r2SCAN+rVV10 run on BL LaHBr2 (remark: this method failed a lab check: normal stiffness) finished: perpendicular interlayer spring constant per unit area (k⊥) = 37.8 GPa/nm
r2SCAN+rVV10 run on BL V2Te3 finished: perpendicular interlayer spring constant per unit area (k⊥) = 48.2 GPa/nm, tangential stiffness = 13.1 GPa/nm, gap between the layers' outermost nuclei = 2.762 Å
r2SCAN+rVV10 run on bilayer NiI2 (remark: this method failed a lab check: normal stiffness) finished: perpendicular interlayer spring constant per unit area (k⊥) = 40.1 GPa/nm
r2SCAN+rVV10 run on BL Al2Te3 finished: perpendicular interlayer spring constant per unit area (k⊥) = 37.6 GPa/nm, tangential stiffness = 8.9 GPa/nm, gap between the layers' outermost nuclei = 2.913 Å
r2SCAN+rVV10 run on BL BiTeI (remark: this method failed a lab check: normal stiffness) finished: perpendicular interlayer spring constant per unit area (k⊥) = 34.3 GPa/nm